First-principles data

compound; symmetry; case; functional; calculated band gap [eV]
Si2CN4; Aea2; -2.4% strain applied along the [100] axis; GFN1-xTB (tight binding); 3.8